First-principles data

At the G0W0@r²SCAN (with r²SCAN's spin-orbit coupling added) level, LuYGaSbO7 (Imma) shows a calculated least direct gap by G0W0 with spin-orbit coupling of 5.01 eV and a calculated excess of the least direct gap over the band gap by G0W0 with spin-orbit coupling of 0.00 eV.